Compound & System & Theory & Remark & Result \\
\hline
bare Al(111) & W atom (in Cl3W; bonded to 3 Cl, and to 6 Al of the surface) of the adsorbed product of the step WCl4* → WCl3* + Cl* (earlier: WCl5 dissociates at its bond to Cl), coverage 0.91 per nm² & RPBE ΔSCF on r2SCAN+rVV10 geometries & not checked against measurements; the product may have lower forms; less sure for a transition metal in a compound & XPS chemical shift of W 4f7/2 vs. W bonded to 6 F in WF$_6$(g) (adsorbate-free surface work function added) -10.43 eV \\
bare TiN(100) & W atom (bonded to O and 4 Cl, and to N of the surface) of intact adsorbed WOCl4, coverage 0.86 per nm² & r2SCAN ΔSCF on r2SCAN+rVV10 geometries & not checked against measurements; less sure for a transition metal in a compound & ΔBE(W 4f7/2) vs. W bonded to O and 4 Cl in WOCl$_4$(g) (adsorbate-free surface work function added) -7.20 eV; initial-state part of the W 4f7/2 shift (relative to W bonded to O and 4 Cl in gaseous WOCl4, after adding the adsorbate-free surface's work function) -3.67 eV; final-state (screening) part of the W 4f7/2 shift (relative to W bonded to O and 4 Cl in gaseous WOCl4, after adding the adsorbate-free surface's work function) -3.53 eV \\
pristine (001) facet of m-HfO$_2$ & W atom (bonded to 6 F, and to O of the surface) of intact adsorbed WF6, surface concentration Γ = 0.95 nm⁻² & HSE06 ΔSCF on r2SCAN+rVV10 geometries & not checked against measurements; the surface is metastable, as it has a lower form; at best metastable, as a reacted form is lower; a bond of the surface opens; less sure, as electrons probably drifted into a level that the hole pulls down; less sure for a transition metal in a compound & W 4f7/2 binding energy shift relative to W bonded to 6 F in gas-phase WF$_6$ -2.59 eV \\
hydroxylated α-Al$_2$O$_3$(0001) termination with 15.3 μ-OH/nm² & W atom (in Cl4W; bonded to 4 Cl, and to O of the surface) of the adsorbed product of the step O-H* + WCl5 → O-WCl4* + HCl, surface concentration Γ = 0.73 nm⁻² & HSE06 ΔSCF on r2SCAN+rVV10 geometries & not checked against measurements; the product may have lower forms; less sure, as electrons probably drifted into a level that the hole pulls down; about the mean of a spin-split line; less sure for a transition metal in a compound & W 4f7/2 binding energy shift relative to W bonded to 6 F in gas-phase WF$_6$ -6.98 eV \\
clean Mo(110) & W atom (in C10H24N3W; bonded to 3 N, and to Mo of the surface) of reacted W(NtBu)2(NMe2)2 (split into C10H24N3W (on Mo) and C2H6N (on Mo)), surface concentration Γ = 0.65 nm⁻² & r2SCAN ΔSCF on r2SCAN+rVV10 geometries & not checked against measurements; other products may be lower; less sure for a transition metal in a compound & core-level W 4f7/2 binding-energy shift (relative to W bonded to 4 N in gaseous W(NtBu)2(NMe2)2, after adding the adsorbate-free surface's work function) -1.57 eV; initial-state part of the W 4f7/2 shift (relative to W bonded to 4 N in gaseous W(NtBu)2(NMe2)2, after adding the adsorbate-free surface's work function) 1.12 eV; final-state (screening) part of the W 4f7/2 shift (relative to W bonded to 4 N in gaseous W(NtBu)2(NMe2)2, after adding the adsorbate-free surface's work function) -2.69 eV \\